Simulation summary

With r2SCAN+rVV10, we obtain for the (001) surface of NbMn4P2 (P42/mnm) (9.0 Å film) a density of electronic states g(E) within roughly 0.4 eV on either side of the Fermi level of 0.987 states/eV per atom.
Calculations on a neutral vanadium antisite on the Ta site in cubic ZrTaV4 (F-43m, #216) (supercell of 24 atoms) with r2SCAN-L yield a density of electronic states g(E) within roughly 0.4 eV on either side of the Fermi level of 1.772 states/eV per atom.
Calculations on a neutral Pd antisite on the Zn site (Pd_Zn) in cubic ScPdAuZn (F-43m, #216) (supercell of 32 atoms) with r²SCAN yield a density of electronic states g(E) within roughly 0.4 eV on either side of the Fermi level of 0.462 states/eV per atom.
With MVS, we obtain for a substitutional As impurity at the N site (As_N) (site 3 of 4) in monoclinic In5GaN4Sb2 (Cm, #8) (12.5% As doping) a density of electronic states g(E) within roughly 0.4 eV on either side of the Fermi level of 0.079 states/eV per atom.